Task: estimate the transition-state theory on rev-vdW-DF2//r2SCAN+rVV10 result for the reaction O-H* + HfCpCl3 → O-Hf(C5H5)Cl2* + HCl (HfCpCl3 = trichloro(cyclopentadienyl)hafnium) on TiN(111), with a full layer of O in the places of the next N, and H on one O in three (0.93 nm² cell, gas at 10 Pa) (remark: not checked against measurements; other bonds change too).
Answer: Ea for desorption of the gaseous product (Arrhenius, 250 °C) 0.26 eV and log10 of the rate coefficient for desorption of the gaseous product in s⁻¹ at 250 °C 12.3

Q: What does transition-state theory on r2SCAN+rVV10 give for tricarbonyl(cycloheptatriene)molybdenum adsorbed on a full inhibitor layer of butylphosphonic acid (bound by BuPO3H2 + OH* → PC4H10O3* + H2O; 3.4 per nm²), less one molecule per cell, on amorphous SiO2 with 4.1 OH per nm² (1.45 nm² cell, gas at 10 Pa) (remark: not checked against measurements; one patch of a glass that a learned potential made; the slab has a lower form; with estimated vibrations)?
A: The log10 θ_mol,eq (fractional, non-reactive) at 250 °C is -8.7.

Q: What does LAK on r2SCAN geometries give for an O atom (bonded to 1 In, 2 Ga and 1 Zn; to 2 Ga and 1 Zn without the defect; 3.25 Å from the defect) at an O vacancy holding two H (charge 0; as two H on metals; the missing O was bonded to 2 In, 1 Ga and 1 Zn; nearest metals In at 1.6 Å, Ga at 1.8 Å, Zn at 2.7 Å, In at 3.3 Å and Ga at 3.8 Å) in amorphous In-Ga-Zn-O (In:Ga:Zn = 1:3:2) (remark: such values missed their lab check; a learned potential made the glass; the structure isn't a minimum in HSE06; includes a lasting rearrangement of the glass)?
A: The NQCC C_Q for ¹⁷O is 3.03 MHz.

Q: What does CCSD(T) with measured sublimation enthalpies and rev-vdW-DF2's formation energy of the solid give for the reaction 7 AlH3(N(CH3)3)(g) + TiF4(g) → Al3Ti(s) + 4 AlH2F(g) + 7 N(CH3)3(g) + 13/2 H2(g)?
A: The reaction enthalpy at 298 K is 2.21 eV.

Q: What does rev-vdW-DF2//r2SCAN+rVV10 give for hydroxylated monoclinic ZrO2(-111), with 4.5 bridging OH per nm², after replacing 3.0 OH per nm² by F (1.33 nm² cell)?
A: The change in the vacuum level from the unmodified surface, with potentials aligned deep in the slab is 0.40 eV.

Task: estimate the rev-vdW-DF2 result for CH3CH2CH2CH3 adsorbed on Si-terminated tetragonal WSi2(112).
Answer: adsorption zero-point energy difference, adsorbed minus free state 0 eV, net Bader charge of the adsorbate -0.04 e, ΔWF on adsorption, 1.24 nm² per adsorbate -0.14 eV and highest harmonic wavenumber of the adsorbate 3000 1/cm

Q: What does r2SCAN on r2SCAN+rVV10 geometries give for a C atom (bonded to H, O and 2 C) of intact adsorbed iPrOH on Ir(111) (clean surface) (surface coverage 0.98 nm⁻²)?
A: The ground-state QTAIM charge of C is 0.42 e, the Bader charge on core-ionised C, counting the hole's positive charge is -0.63 e and the gain in QTAIM electron population of the adsorbate due to the core hole (exaggerates the charge transfer) is 0.38.

Task: estimate the transition-state theory on rev-vdW-DF2//r2SCAN+rVV10 result for the reaction C4H9S* + H2 → BuSH + H* at a full inhibitor layer of butanethiol (bound by BuSH → C4H9S* + ½ H2; 5.7 per nm²) on bare Ru(0001) slab (1.57 nm² supercell, gas pressure 10 Pa) (remark: r2SCAN+rVV10 missed its lab check on layers' densities and losses; a higher saddle may lie on the way; a lower path may exist; the loss may only thin the layer; the saddle may be that of another motion).
Answer: log10 of the net rate per site in s⁻¹ at 150 °C, ignoring competing reactions -8.8, log10 of the net rate per site in s⁻¹ at 250 °C, ignoring competing reactions -5.5, log10 of the net rate per site in s⁻¹ at 350 °C, ignoring competing reactions -3.4 and log10 of the net rate per site in s⁻¹ at 450 °C, ignoring competing reactions -2.2

Task: estimate the r2SCAN+rVV10 result for pyridine adsorbed on W(110), with half a layer of O in threefold hollows (2×1) (undissociated, 0.88 molecules/nm²).
Answer: net Bader charge of the adsorbate 0.06 e and adsorbate-induced work-function shift, Δφ -1.41 eV

Task: estimate the PBEsol on r2SCAN+rVV10 geometries result for a capacitor stack at 0 V (film: wurtzite GaN (0001), both electrodes: Ti (0001)) (8 cation planes thick, hcp Ti strained to fit the film, single domain) (remark: not checked against measurements; an electrode reconstructed; an interface reacted; carriers spilled into the film in r2SCAN+rVV10, so barriers and fields reflect a pinned band edge, not the interface).
Answer: normal component of the electric field within the film (negative if directed against the polarisation) 6.4 MV/cm

Task: estimate the ωB97M-V//ωB97X-D3(BJ) result for gaseous Mo(CO)2(PH3)⁺ (cation of: dicarbonyl(phosphine)molybdenum) (remark: a ground state's spin is unsure).
Answer: spin multiplicity of the ground state 2

Q: What does transition-state theory on CCSD(T)//PBE0-D3(BJ) give for the gas-phase reaction BeEt2 → BeHEt + C2H4 (remark: not checked against measurements)?
A: The log10 of the high-pressure-limit rate constant in s⁻¹ at 200 °C is -2.9, the log10 of the high-pressure-limit rate constant in s⁻¹ at 300 °C is -0.2 and the log10 of the high-pressure-limit rate constant in s⁻¹ at 400 °C is 1.7.

Q: What does transition-state theory on optB88-vdW//r2SCAN+rVV10 give for the reaction AlEt3 → AlEt2* + Et* (AlEt3 = triethylaluminium) at a full inhibitor layer of aniline (bound by aniline → C6H6N* + ½ H2; 2.6 per nm²) on bare Mo(110) slab (1.54 nm² supercell, gas pressure 10 Pa) (remark: not checked against measurements; an upper limit; from a constrained structure, not a true saddle; the final products' energy is unknown; the inhibitors move aside, over an unknown barrier; the true top may be higher; with estimated vibrations)?
A: The log10 of the net rate per site in s⁻¹ at 150 °C, ignoring competing reactions is -26.3, the log10 of the net rate per site in s⁻¹ at 250 °C, ignoring competing reactions is -21.8 and the log10 of the net rate per site in s⁻¹ at 350 °C, ignoring competing reactions is -18.7.

Task: estimate the ωB97X-D3(BJ) result for gaseous HfF3(NH3)⁺ (singlet, cation of: amminetrifluorohafnium).
Answer: charge on the Hf atom from Hirshfeld population analysis (HPA) 1.20 e, Hirshfeld charge q(F) per atom -0.22 e and net Hirshfeld charge on coordinated NH₃ 0.46 e

Task: estimate the PBE0-D3(BJ) result for the gas-phase reaction WEt6 → WEt5 + Et.
Answer: length of the W-C bond to the dissociating ligand before dissociation 2.204 angstrom, total Wiberg-Mayer bond order to the dissociating ligand 0.81, k_rel (relaxed force constant) of the bond undergoing dissociation 167 N/m, net charge on the dissociating ligand in the undissociated reactant from Bader analysis -0.33 e and electronic dissociation energy to frozen fragments 247 kJ/mol

Q: What does optB86b-vdW on r2SCAN geometries give for a substitutional Ni impurity at the Mo site in MoN (molybdenum mononitride) (Pnma) (remark: not checked against measurements; the perfect host can distort, which makes this less sure)?
A: The E_sol(Ni), μ_Ni = E_bulk(Ni), μ_Mo = E_bulk(Mo) is 1.90 eV.